With r²SCAN, we obtain for an O atom (bonded to 1 In, 1 Ga and 1 Zn; 2.07 Å from the defect) at an O vacancy holding two H (charge +2; as one H on metal and a hydroxyl; the missing O was bonded to 2 Ga and 2 Zn; nearest metals Ga at 1.8 Å, Ga at 1.9 Å, Zn at 2.6 Å, Zn at 3.4 Å and Zn at 3.6 Å) in a-InGaZnO4 at a low density of 5.24 g/cm³ (remark: not checked against measurements; a learned potential made the glass; includes a lasting rearrangement of the glass; without the cell's charged background, about 0.2 eV higher per unit of positive charge; with the core hole its sign may differ) an O 1s binding energy shift without final-state effects, relative to the O average in the defect-free film of -0.31 eV and an initial-state chemical shift of the O 1s XPS binding energy from the same atom's defect-free value of 0.03 eV.